Calculated properties

optB88-vdW//rev-vdW-DF2 run on reaction Al(acac)* → Al* + acac* on Al/Ni-terminated NiAl(110), acac: acetylacetonate (remark: the same calculation in rev-vdW-DF2 missed its lab check) finished: activation energy from the adsorbed reactant = 1.59 eV